| Compound | Space group | Theory | Shear modulus [GPa] | Young's modulus [GPa] |
|---|---|---|---|---|
| ZrHfN | No. 156 | r²SCAN | 83 | 213 |
| CoEr2BaO5 | No. 71 | r2SCAN+U | 75 | 192 |
| CuSr2F6 | No. 64 | r2SCAN+U+rVV10 | 31 | 82 |
| Ta2MnFe3 | P63/mmc | GGA-PBEsol | 116.9 | 303 |
| CaLiP | No. 187 | r²SCAN | 33 | 81 |
| Fe13Ge2 | No. 2 | r²SCAN | 76 | 197 |
| C6H5N3 | No. 11 | r²SCAN | 3 | 7 |
| distrontium cuprate | No. 71 | r2SCAN+U | 61 | 154 |